Calculated properties

When a 3-atom Au cluster on the bare GaN(10-10) surface (most stable structure located, not reacted with the substrate) is calculated with PBEsol (remark: the same calculation in r2SCAN+rVV10 missed its lab check; the flat form isn't level), the binding energy per atom against isolated adatoms (positive if bound) is 0.69 eV, the energy to detach one atom as an isolated adatom is 0.64 eV, the energy per atom relative to the bulk metal is 0.93 eV and the binding energy per atom against free atoms (positive if bound) is 2.80 eV. We ran rev-vdW-DF2 on a cluster of 5 Ir atoms on a MoS2 monolayer (most stable structure located, not reacted with the substrate) (remark: the same calculation in r2SCAN+rVV10 missed its lab check; the program warned about an electronic state) and found that its binding energy per atom against isolated adatoms (positive if bound) is 1.52 eV, its energy to detach one atom as an isolated adatom is 2.49 eV, its energy per atom relative to the bulk metal is 2.74 eV and its binding energy per atom against free atoms (positive if bound) is 4.96 eV.